| Compound | Space group | System | Functional | Remark | Result |
|---|---|---|---|---|---|
| amorphous Ga-Zn oxide (Ga:Zn = 1:5) | - | Ga atom (neighbours O at 1.85, 1.86 and 1.88 Å; nearest metal Zn at 2.89 Å; 1.75 Å from the defect) with the most spin in its sphere at an O vacancy holding one H (charge 0; as H on metal; the missing O was bonded to 1 Ga and 3 Zn; nearest metals Ga at 1.7 Å, Zn at 2.1 Å, Zn at 2.1 Å, Zn at 2.5 Å and Ga at 3.2 Å) | LAK on r2SCAN geometries | a learned potential made the glass; this form is never the stable one in HSE06 | site-projected s spin magnetisation (PAW sphere) 0.116 electrons; p-orbital spin population in the atom's PAW sphere 0.115 electrons; l = 2 spin population in the atom's PAW augmentation sphere 0.002 electrons |
| Ta(NtBu)(NEtMe)3 adsorbed on hydroxylated α-Al2O3(0001), with 15.3 bridging OH per nm² | - | 0.73 intact molecules per nm² | HSE06-D3//r2SCAN+rVV10 | not checked against measurements | adsorption energy, negative when adsorption is favourable -1.33 eV |
| AbA/BaB/AcA/CbC/BcB-stacked 5-layer MoS2 | - | atomic planes listed from the bottom, A/B/C for anions and a/b/c for cations | HSE06 on r2SCAN+rVV10 geometries | not checked against measurements | energy of the conduction band bottom at K with the top-side vacuum level set to zero -4.322 eV; CBM weight on layer 1 from the bottom 0.00 %; CBM weight on layer 2 from the bottom 100 %; CBM weight on layer 3 from the bottom 0.00 %; CBM weight on layer 4 from the bottom 0.00 %; CBM weight on layer 5 from the bottom 0.00 % |
| monoclinic HfO2 | P2_1/c, No. 14 | Mg_{Hf}–H_{i} pair, ground-state configuration in each charge state | hybrid DFT (HSE06) | not checked against measurements | lowest principal value of the elastic dipole tensor for q = -1, E_F = E_VBM (positive = expansive) -2.8 eV; elastic dipole tensor, middle principal component, q = -1, E_F at VBM, positive if the defect expands the lattice -1.1 eV; largest elastic dipole eigenvalue at charge -1, Fermi energy at the valence-band maximum (positive if the lattice expands) 5.5 eV |
| nickel replacing molybdenum at a (112)[1-10] symmetrical tilt boundary in C11b MoSi2 | - | 2.44 solute atoms/nm² | DFT (r2SCAN) | - | d_min(Ni-Si) 2.35 Å; d_min(Ni-Mo) 2.97 Å; QTAIM (Bader) atomic charge of the Ni solute -0.32 e; normal expansion relative to the clean grain boundary -0.02 Å |
| OH-terminated α-cristobalite SiO2(101) bearing 4.9 single Si–OH groups per square nanometer | - | O atom (in HHfI2O; bonded to H and Hf; accepting an H bond from O) of the adsorbed product of the step O-HfI3* + H2O → O-HfI2(OH)* + HI (earlier: HfI4 binds at O-H and loses I as HI), areal coverage of 0.61 per square nanometer | r2SCAN on r2SCAN+rVV10 geometries | the product may have lower forms | net Bader charge of the oxygen atom in the ground state -1.28 e; final-state Bader charge of O, including the core-hole charge -0.79 e; Bader electrons gained by the adsorbate upon core-hole creation (overestimates the charge transfer) 0.15 |
| gas-phase reaction SbBr3 + NH3 → SbBr2(NH2) + HBr | - | - | CCSD(T)//PBE0-D3(BJ) | not checked against measurements | enthalpy of reaction at 298 K 74.1 kJ/mol |
| CoSi2 | Fm-3m, No. 225 | free-standing (110) slab, 0.75 nm thick,, 4 atomic layers thick, top surface covered by an ordered chlorine overlayer at 5 atoms nm⁻² | DFT (r2SCAN) | - | density of states at the Fermi energy per conductor atom 0.495 states/(eV atom) |
| Li2Sb | P-62c, No. 190 | cell and coordinates from the r²SCAN meta-GGA | r2SCAN + Boltzmann transport with a constant relaxation time | this method missed its lab check on Hall coefficients for a constant mean free path; a component's sign depends on the scattering that is assumed; may not be converged; so anisotropic that a polycrystal's value can lie far from the mean | ordinary R_H at 295 K (H ∥ a, low-field limit, negative if electron-like) 11.1 ×10⁻¹⁰ m³/C; ordinary Hall coefficient R_0 in the low-field limit (T = 295 K, H ∥ c, negative for electrons) 28.0 ×10⁻¹⁰ m³/C; ordinary ⟨R_H⟩ (295 K, B → 0, orientation average) 16.8 ×10⁻¹⁰ m³/C |
| gaseous CF3O | - | name: trifluoromethoxy radical | CCSD(T)//ωB97X-D3(BJ) | - | EA_ad 4.48 eV |
| oxidation of the Si-H bond in the SiGe cluster model Si(GeH3)(SiH3)(OH)-H by aqueous peracetic acid | - | 3 additional explicit water molecules, 1 M etchant, stepwise oxidation, alternative to the lowest pathway found | LC-ωPBE-D3(BJ)/SMD//B3LYP-D4 | this method missed its lab check | Gibbs free energy barrier at 25 °C (largest rise from the reactants or any preceding minimum) 118.2 kJ/mol |
| clean AlAs(110) | - | band of the C-C stretch of CH3 bonded to C (mixed with the rock of CH3 bonded to C; one mode per cell) at the reacting site after the step AsH2C(CH3)3(g) → AsHC(CH3)3* + H* (at two bonded surface atoms (bare Al and bare As)), cell covering 1.4 square nanometres | rev-vdW-DF2 | not checked against measurements; the product may have lower forms | absolute IR intensity A per cell (E-field perpendicular to the surface) 0.6 km/mol |
| diamond cubic Si | Fd-3m | W on Si's site, charge 0, spin 1, about Td symmetry, nucleus: Si with 4 Si at 2.36 Å, 4.53 Å from the atom with the most spin, mean of 12 alike | DD-PBE0 on HSE06 geometries | the isotropic part lacks core polarization | isotropic ²⁹Si hyperfine parameter A_iso 0.89 MHz; b(²⁹Si) (A∥ = a + 2b) -0.15 MHz |
| amorphous 4:2:3 indium-gallium-zinc oxide | - | Zn atom (bonded to 4 O; 3.21 Å from the defect) at an O vacancy holding two H (charge 0; as two H on metals; the missing O was bonded to 4 In; nearest metals In at 2.1 Å, In at 2.2 Å, In at 2.6 Å, In at 2.6 Å and In at 3.3 Å) | DFT (r2SCAN) | not checked against measurements; a learned potential made the glass; with the core hole its sign may differ | Zn 1s binding energy shift in the initial-state approximation, relative to the Zn mean in the pristine film -0.12 eV; Zn 1s binding energy shift without final-state effects, relative to the same atom in the absence of the defect -0.53 eV |
| 4H-SiC | P6_3mc, No. 186 | B_{C}–N_{C} pair, 4H polytype, charge +1, spin 1/2, on the hexagonal site of C and the quasi-cubic site of C, about C1 symmetry, nucleus: Si with 3 C at 1.87 to 1.90 Å and 1 B at 2.00 Å, 2.0 Å from the atom with the most spin | r2SCAN on HSE06 geometries | the isotropic part lacks core polarization | isotropic ²⁹Si hyperfine parameter A_iso -24.9 MHz; b(²⁹Si) (A∥ = a + 2b) -18.0 MHz |
| tetragonal (P42/nmc) Hf0.5Zr0.5O2:Ga with Ga at a cation-site fraction of 6.25% and compensating V_O at an O-site fraction of 1.56% | - | Hf15Zr15Ga2O63 SQS supercell, one configuration, matched to the polar phase's (001) plane at -1% biaxial strain, own lowest-energy orientation | r2SCAN+rVV10 | - | density (ρ) 8.221 g/cm^3; effective polar phonon frequency 205 cm⁻¹ |